Calculated properties

* Rb4CuO2Br2 (Ibam): r2SCAN+rVV10 magnetic moment per atom 0.00 μB per atom